Crystal; Space group; System; Functional; Remark; Result
SnBi2Au2Sb; Pmm2; -; r2SCAN; -; D(E) averaged from about 0.4 eV below to about 0.4 eV above E_F 0.345 states/eV per atom
Co3Ni2Si10; Immm; +2% biaxial strain in the (001) plane, other dimensions held; PBEsol; -; "D(E) averaged from about 0.4 eV below to about 0.4 eV above E_F 0.233 states/eV per atom; strain energy 12.37 meV atom⁻¹; mean in-plane stress (negative in compression) 7.824 GPa"
Ni (nickel); Fm-3m; NSP calculation; AM05; doubtful: the average over energy may be far from the value at the Fermi level itself, and can even change the other way; D(E) averaged from about 0.4 eV below to about 0.4 eV above E_F 2.122 states/eV per atom
TiWTa4C6; C2/m; (100) biaxial strain, ε = -2.4%; LDA; -; D(E) averaged from about 0.4 eV below to about 0.4 eV above E_F 0.325 states/eV per atom